compound, system, theory, remark, E_HOMO vs. vacuum level on the side with the atom [eV], "LUMO level, with the atom-side vacuum level as zero [eV]"
"single Ag atom on Se-deficient freestanding monolayer 1T-HfSe2, with a closest pair of Se atoms removed from the top and bottom surfaces", "as adsorbed, periodic sheet model with 46 atoms", r2SCAN+rVV10, the spin state depends on the k-mesh, -4.82, -4.71
one Cu atom on free-standing monolayer 1H-MoS2 with Nb in place of one Mo, "where it lands, in a periodic sheet of 81 atoms", r2SCAN+rVV10, -, -5.86, -4.12